First-principles data

- 8-cation-layer unsupported (100) slab of anatase TiO2 (space group I41/amd), double-sided adsorption, 4 H2O per side per (2×1) cell of 72 Å²: one-shot HSE06 on r2SCAN+rVV10 orbitals and geometries (remark: the same calculation in r2SCAN+rVV10 missed its lab check) surface energy γ (mean of both faces, relative to the crystal and free H2O at 0 K) 0.0 J m⁻², total-energy change on adsorption per H2O added to the pristine slab (negative if stabilizing) -0.824 eV